DFT results

AgTaO3 (R-3c), Mg at an interstitial site (Mg(i))
functional: r2SCAN
volume change on inserting one Mg atom: 14.9 Å^3
change in total magnetic moment of the cell on adding one Mg atom: 0.00 Bohr magnetons